DFT results

An O atom (bonded to C and In; accepting 2 H bonds from O) of intact adsorbed InMe2(OiPr) on silanol-terminated SiO2 (α-cristobalite, (101) face) with 4.9 single ≡Si–OH sites per nm² (coverage 0.61 per nm²) was studied in r²SCAN ΔSCF on r²SCAN+rVV10 geometries (remark: its lab check passed, but had no case like this; at best metastable, as a reacted form is lower), where its O 1s binding energy (referenced to the vacuum level of the adsorbate-free surface, calibrated to one measured line) equals 536.57 eV, its O 1s relative binding energy (substrate line set to zero) equals -1.40 eV, its ΔBE_initial(O 1s) vs. substrate peak equals -0.66 eV and its relaxation contribution to the O 1s chemical shift with respect to the substrate peak equals -0.74 eV.
A surface O atom (bonded to 4 Zn; level with the adsorbate-free surface's top heavy atom) beside reacted ClF3 (split into ClF2 (on O and Zn) and F (on Zn)) on bare wurtzite ZnO(10-10) (coverage 0.75 per nm²) was studied in r²SCAN ΔSCF on r²SCAN+rVV10 geometries (remark: its lab check passed, but had no case like this; other products may be lower), where its O 1s binding energy (referenced to the vacuum level of the adsorbate-free surface, calibrated to one measured line) equals 535.01 eV, its O 1s relative binding energy (substrate line set to zero) equals -0.46 eV, its ΔBE_initial(O 1s) vs. substrate peak equals -0.54 eV and its relaxation contribution to the O 1s chemical shift with respect to the substrate peak equals 0.08 eV.
An O atom (bonded to C and Si; accepting an H bond from N, accepting an H bond from O) of intact adsorbed (3-aminopropyl)triethoxysilane on amorphous Al2O3 with 7.2 OH per nm² (coverage 0.45 per nm²) was studied in HSE06 ΔSCF on r²SCAN+rVV10 geometries (remark: its lab check passed, but had no case like this; one small patch, and a learned potential made the glass; the surface is metastable, as it has a lower form), where its O 1s binding energy (referenced to the vacuum level of the adsorbate-free surface, calibrated to one measured line) equals 537.64 eV and its O 1s relative binding energy (substrate line set to zero) equals 1.65 eV.
Within HSE06 ΔSCF on r²SCAN+rVV10 geometries, a surface O atom (bonded to 2 Hf, and to Al of the adsorbate; level with the adsorbate-free surface's top heavy atom) beside intact adsorbed AlMe3 on clean monoclinic HfO2(001) slab (coverage 0.95 per nm²) (remark: its lab check passed, but had no case like this; the surface is metastable, as it has a lower form; at best metastable, as a reacted form is lower) is found to have an O 1s binding energy (referenced to the vacuum level of the adsorbate-free surface, calibrated to one measured line) of 535.92 eV and an O 1s relative binding energy (substrate line set to zero) of -0.13 eV.
A surface O atom (bonded to Zr, and to Zr of the adsorbate; accepting an H bond from O; 0.4 Å above the adsorbate-free surface's top heavy atom) beside the adsorbed product of the step O-Zr(NMe2)3* → O-Zr(NMe2)(NMeCH2)* + HNMe2 (earlier: Zr(NMe2)4 binds at O-H and loses NMe2 as HNMe2) on hydroxylated monoclinic ZrO2 (-111) facet with 4.5 μ-OH groups per nm² (coverage 0.75 per nm²) was studied in PBEsol ΔSCF on r²SCAN+rVV10 geometries (remark: its lab check passed, but had no case like this; the product may have lower forms), where its O 1s binding energy (referenced to the vacuum level of the adsorbate-free surface, calibrated to one measured line) equals 534.54 eV and its O 1s relative binding energy (substrate line set to zero) equals -0.29 eV.